Calculated properties

BaFeO6I in P312, (11-20) surface, 5.2 Å film by TASK (remark: not the ground state) -> net magnetic moment μ 0.33 Bohr magnetons per atom
RhCo3Ni2 in P3m1, (11-20) surface, 3.8 Å film by r2SCAN -> net magnetic moment μ 1.45 Bohr magnetons per atom
BaVF6 in R-3m, (11-20) surface, 3.7 Å film by r2SCAN -> net magnetic moment μ 0.12 Bohr magnetons per atom
FeNi5 in P4/mmm, (101) slab, d_slab = 11.9 Å by HSE06 (remark: doubtful: the cells may be in different spin or electronic states, so their differences needn't come from the stated change) -> net magnetic moment μ 1.22 Bohr magnetons per atom